With HSE06 with spin-orbit coupling where it matters, over all directions, we obtain for SrWN3 (P1, #1) a mean electron effective mass of 1.03 m_e.

Calculations on HfTi3N4 (Pm-3m, #221) with the Boltzmann equation for a metal (r2SCAN, scaled by Ziman's formula, with PBEsol's spin-orbit correction) yield a phonon-limited resistivity at 77 K by Ziman's formula in r2SCAN, with any correction for spin-orbit coupling of 2.15 μΩ cm.

Calculations on Y5AsS4 (Immm, #71) with anisotropic Eliashberg theory in r2SCAN yield a superconducting temperature by anisotropic Eliashberg theory in r2SCAN of 2.3 K.

Calculations on antiperovskite Mn3RhN (Pm-3m, #221) with r2SCAN yield a net magnetic moment of 0.00 μB/atom.

With HSE06+D3, we obtain for Ba2OTe (P4/nmm, #129) a formation energy of -2.46 eV/atom.

Calculations on PbGa2O4 (Ama2, #40) with HSE06 yield a formation energy of -1.72 eV/atom.

With Meep, on r2SCAN, we obtain for VPd6Al (Fm-3m, #225) (gap: HSE06, wavelength: 365, period: 100, width: 30, height: 150) a wire-grid extinction ratio at 365 nm of 28.2 dB and a wire-grid transmittance at 365 nm of 69 %.

Calculations on Ta2GeC (P6_3/mmc, #194) with r2SCAN yield a formation energy of -0.54 eV/atom.

Calculations on CaO3 (Aea2, #41) with HSE06 yield a net magnetic moment of 0.00 μB/atom.

With HSE06, we obtain for Ca3BiN (P6_3/mmc, #194) a calculated band gap of 1.25 eV.

Calculations on AgHg2BS4 (Pmn21) with Slack's formula on r2SCAN's elastic constants yield a lattice thermal conductivity at 300 K by Slack's formula of 0.8 W/(m K).

Calculations on chalcopyrite CdGeP2 (I-42d) (carriers: electrons) with PBEsol, with the gap widened to HSE06's yield an electronic permittivity with the gap widened to HSE06's of 10.2 and a static permittivity with the gap widened to HSE06's of 12.6.

Calculations on hexagonal perovskite Ba5Ta4O15 with G₀W₀@r2SCAN (with r2SCAN's spin-orbit coupling added) yield a calculated least direct gap by G0W0 with spin-orbit coupling of 5.00 eV and a calculated excess of the least direct gap over the band gap by G0W0 with spin-orbit coupling of 0.01 eV.

Calculations on Sc3Te3Se (I4_132, #214) with r2SCAN yield a bulk modulus of 49 GPa.

Calculations on Ti5ZnGa3 (P6_3/mcm, #193) with r2SCAN yield a formation energy of -0.46 eV/atom.

Calculations on Mg7In5(31-3) surface (C2/m, #12) with r2SCAN yield a surface energy of 0.54 J/m2.

Calculations on KMgSb (P4/nmm) with the Wannier-Mott model (on r2SCAN's masses and permittivity) (remark: by the Wannier-Mott model) yield a calculated binding energy of the exciton that the optical gap counts of 0.06 eV.

With r2SCAN, we obtain for AgCuZnSnSe4(213) surface (I-4, #82) (remark: may be polar) a surface energy of 0.43 J/m2.

Calculations on AlS (R3m) with r2SCAN+rVV10 yield a formation energy of -1.02 eV/atom.

Calculations on ScMg2Cu (I4/mmm) (spin-orbit: if heavy) with r2SCAN yield a phonon-limited resistivity at 300 K along the best direction of 19.51 μΩ cm, a ratio of the highest to the lowest resistivity by direction of 1.03, a phonon-limited resistivity at 77 K by Ziman's formula in r2SCAN, with any correction for spin-orbit coupling of 3.37 μΩ cm, a rise of the phonon-limited resistivity with temperature at 300 K in r2SCAN, with any correction for spin-orbit coupling of 0.360 % per K, a Drude lifetime of the electrons at 300 K in r2SCAN, with any correction for spin-orbit coupling of 11.1 fs and a plasma energy in r2SCAN, with any correction for spin-orbit coupling of 4.74 eV.

Calculations on ScHf2N3 (P-3m1, #164) with the Boltzmann equation for a metal (r2SCAN, scaled by Ziman's formula, with PBEsol's spin-orbit correction) yield a phonon-limited resistivity at 77 K by Ziman's formula in r2SCAN, with any correction for spin-orbit coupling of 1.58 μΩ cm.

With derived from AMSET without the carriers' screening of phonons (r2SCAN's bands fitted to HSE06's, with spin-orbit coupling), and from the phonons' Boltzmann equation (r2SCAN+rVV10), we obtain for AgCd2GaSe2S2 (Cm, #8) a peak figure of merit with electrons at 600 K for the lattice scaled from 300 K of 0.389.

Calculations on Rb2GeS3 (C2/m) with r2SCAN yield a formation energy of -1.12 eV/atom.

Calculations on Sr2MnTiO6 (Fm-3m) with r2SCAN+U yield a volume of 11.4 Å³/atom.